Calculated properties

A surface Al atom (bonded to 4 O, and to C of the adsorbate; 1.5 Å below the adsorbate-free surface's top heavy atom) beside reacted AlMe3 (split into C2H6Al (on O) and CH3 (on Al)) on amorphous Al$_2$O$_3$ with 7.2 OH groups/nm² (at a coverage of 0.90/nm²) was studied in r2SCAN on r2SCAN+rVV10 geometries (remark: one small patch, and a learned potential made the glass; the surface is metastable, as it has a lower form; other products may be lower), where its Bader charge of Al (ground state) equals 2.46 e and its Bader charge of Al (with the core hole, counting its charge) equals 2.74 e.
Within scalar-relativistic ωB97M-V, the Zn + Au system (two neutral atoms in free space) (lowest-lying state found, unrestricted orbitals) (remark: unlike r2SCAN's) is found to have a net number of unpaired spins (0.45 Å apart) of 1.